Calculated properties

Compound, Symmetry, Case, Functional, Remark, Common logarithm of the equilibrium Ar-to-host atom ratio in solid solution at 100 °C, Common logarithm of the equilibrium Ar-to-host atom ratio in solid solution at 400 °C, Common logarithm of the equilibrium Ar-to-host atom ratio in solid solution at 800 °C
Ta2N, P-31m, "interstitial Ar, under 1 bar of Ar, if no compound forms", RPBE on rescaled r2SCAN geometries, "not checked against measurements; the lowest interstitial has a host atom off its site, which may take a high barrier to reach; in the undisturbed crystal it would dissolve less, bind to vacancies more strongly and perhaps move faster", -171.0, -98.0, -64.1